H interstitial near the interface of SiO₂ and Si₀.₅Ge₀.₅(001) strained to Si, distance to interface 2 = 1.1 Å, in a-SiO₂, CN(O) = 1 at q = +1, CN(Si) = 1 at q = -1 / DFT (r2SCAN) (remark: one site in one model; one charge is only metastable; its rebonding leaves an atom further out short of a bond; the same calculation in HSE06 missed its lab check) / trap energy E_T − E_V for the +1/0 transition, with respect to the Si₀.₅Ge₀.₅ valence band: -0.16 eV